compound; space group; system; method; remark; result; observed
BiNi5S4; P4/mmm; -; r2SCAN+rVV10; -; theoretical band gap 0.0 eV; -
Fe3GaSb; P-6m2; -; DFT (r2SCAN); -; formation energy 0.0 eV/atom; -
BaCN2; R-3m; -; r2SCAN+rVV10; -; "density 4.59 g/cm³; energy above competing phases 112 meV/atom; cohesive energy 5.76 eV/atom"; BaCN2 (orthorhombic, Pn21a or Pnma): density 3.11 g/cm³ (single crystal, X-ray density, X-ray diffraction)
HfMn2Pt3Sb3; Imm2; -; DFT (r2SCAN); -; "density 11.01 g/cm³; energy above competing phases -14 meV/atom; cohesive energy 4.92 eV/atom; states at Fermi level 0.18 per eV per atom"; -
Ag3PSe4; Pmn2_1; arsenic-on-selenium substitution; r2SCAN, against HSE06's band edges; -; "defect's deepest level, from the nearer band edge 0.54 eV; dopant acceptor level above the valence-band top 0.86 eV"; -
LaB3N4; P-62c; -; DFT (r2SCAN); -; volume 9 Å³/atom; -
Ba2As2O7; C2/c; -; DFT (r2SCAN); -; electronic permittivity by r2SCAN 3.03; -
(100) GdRu2Si surface; Cmcm; -; DFT (r2SCAN); -; surface energy 1.9 J/m2; -
AsBO48Si22; C2; -; DFT (r2SCAN); -; theoretical band gap 3.9 eV; -
(113) Mo7V surface; P4/mmm; -; DFT (r2SCAN); -; work function 4.3 eV; -
Co4NaSi2; P4/nmm; -; DFT (r2SCAN); the magnetic order is undecided; "largest atomic moment 1.88 μB; magnetisation 0.00 T; size of the spin polarisation at Fermi level 0.00 %; lead of parallel spins over the best other order -2 meV per magnetic atom"; -
BrCd2HS4Zn2; P2_1/m; -; hybrid DFT (HSE06); -; "theoretical least direct gap 2.87 eV; theoretical band gap with spin-orbit coupling 2.85 eV"; -
(103) AlHfNi surface; Imma; spin-paired calculation; DFT (r2SCAN); -; work function 4.2 eV; -
uzonite (As4S5); -; -; an optimally tuned hybrid with spin-orbit coupling; -; theoretical band gap 2.9 eV; -
HgZr(BO3)2; R-3; neutral O vacancy; DFT (r2SCAN); -; change of the net moment by a vacancy 0.00 μB; -
Bi6FeGe4Te18Tl; P-3m1; -; r2SCAN+rVV10; -; bulk modulus 18 GPa; -